DFT results

* KBaHgS2F [Pmmn]: r2SCAN+rVV10 net magnetic moment μ 0.00 μB per atom
* Co3Al2Si3O12 [Ia-3d]: r2SCAN+U net magnetic moment μ 0.00 μB per atom
* MnRuGa2 [I4/mmm]: DFT-r2SCAN net magnetic moment μ 0.00 μB per atom
* OsSc2BaGe [P4/nmm]: DFT-r2SCAN net magnetic moment μ 0.00 μB per atom
* Ba3O7Te2 [P2/c]: DFT-r2SCAN net magnetic moment μ 0.00 μB per atom
* V5La4Pb8S22 [P-1]: r2SCAN+rVV10 net magnetic moment μ 0.00 μB per atom
* CdCu4Zr [F-43m]: DFT-r2SCAN net magnetic moment μ 0.00 μB per atom
* Ac9BaGe2S8 [P4/nmm]: DFT-r2SCAN net magnetic moment μ 0.00 μB per atom
* Mo4Cr4Re4Si23 [C2]: DFT-r2SCAN net magnetic moment μ 0.00 μB per atom
* Ga5As3S3 [Pmm2]: r2SCAN+rVV10 net magnetic moment μ 0.00 μB per atom
* Zr10KO2N9 [P-3m1]: DFT-r2SCAN net magnetic moment μ 0.00 μB per atom
* AlBe2Zn12Mg4CuTe20 [P1]: DFT-r2SCAN net magnetic moment μ 0.00 μB per atom
* TlHg2Ca4KC16 [P3m1]: r2SCAN+rVV10 net magnetic moment μ 0.00 μB per atom
* Sn2HgCaP2 [P-3m1]: DFT-r2SCAN net magnetic moment μ 0.00 μB per atom
* Ca8In2O11 [Cmcm]: DFT-r2SCAN net magnetic moment μ 0.00 μB per atom
* Cu2BeSiTe4 [I-4]: r2SCAN+rVV10 net magnetic moment μ 0.00 μB per atom
* Tl2Hf3CN [P2_1/m]: DFT-r2SCAN net magnetic moment μ 0.00 μB per atom
* AgIrLa2 [P2_1/m]: DFT-r2SCAN net magnetic moment μ 0.00 μB per atom
* AlMo2C MAX phase: DFT-r2SCAN net magnetic moment μ 0.00 μB per atom
* WCd7As16 [I222]: r2SCAN+rVV10 net magnetic moment μ 0.00 μB per atom
* As2TeSe2 [Pnma]: r2SCAN+rVV10 net magnetic moment μ 0.00 μB per atom
* Ta5Rb3O14 [P-62m]: DFT-r2SCAN net magnetic moment μ 0.00 μB per atom
* La3Co4Si4I [I-4m2]: DFT-r2SCAN net magnetic moment μ 0.00 μB per atom
* In3ScP4 [P6_3mc]: r2SCAN+rVV10 net magnetic moment μ 0.00 μB per atom